According to r2SCAN on r2SCAN+rVV10 geometries, a free-standing Hf0.5Zr0.5O2 slab (parent phase: non-polar orthorhombic Pbcn, orientation: (101), cation layers: 3) (indexing cell: 4.9 × 5.7 × 5.2 Å, cation order: alternating Hf/Zr planes, adsorbates: none) (remark: not checked against measurements) has an energy of the crystal that it was cut from relative to the bulk monoclinic (P21/c) phase of 107.4 meV per cation.